| Crystal | Symmetry | Method | Shear modulus [GPa] | Young's modulus E [GPa] |
|---|---|---|---|---|
| brownmillerite-type Sr$_{2}$In$_{2}$O$_{5}$ | - | r2SCAN | 46 | 121 |
| Li$_{3}$Ni$_{5}$O$_{10}$ | No. 1 | r2SCAN+U | 62.4 | 157 |